Q: What does r²SCAN+rVV10 give for the reaction Y* + GaCl3(g) → [1 Ga in Y's place]* + YCl3(g) at a top Y atom (originally bonded to 5 O) on clean Y2O3(111) surface of the bixbyite phase (1.94 nm² cell) (remark: not checked against measurements)?
A: The reaction energy ΔE of the surface conversion is 1.66 eV.

Q: What does r²SCAN+rVV10 give for the reaction Co* + BF3(g) → [1 B in Co's place, with 1 F adsorbed]* + CoF2(g) at a top Co atom (originally bonded to 5 O) on clean CoO(100) slab (1.42 nm² cell) (remark: not checked against measurements)?
A: The reaction energy ΔE of the surface conversion is 2.20 eV.

Q: What does r²SCAN+rVV10 give for the reaction Ti* + 2 Al(C2H5)3(g) → [2 Al in Ti's place, with 2 C2H5 adsorbed]* + Ti(C2H5)4(g) at a top Ti atom (originally bonded to 5 O) on clean rutile TiO2(110) surface (1.15 nm² cell) (remark: not checked against measurements; a state may be metastable; sensitive to the slab's thickness; the new atom lies far from the old one's site)?
A: The reaction energy ΔE of the surface conversion is -2.46 eV.

Task: estimate the HSE06-D3(BJ)//r²SCAN+rVV10 result for the reaction Sn* + 2 GaCl3(g) → [2 Ga in Sn's place, with 2 Cl adsorbed]* + SnCl4(g) at a top Sn atom (originally bonded to 5 O) on clean rutile SnO2(110) surface (1.29 nm² cell) (remark: not checked against measurements; sensitive to the slab's thickness; the new atom lies far from the old one's site).
Answer: reaction energy ΔE of the surface conversion -2.68 eV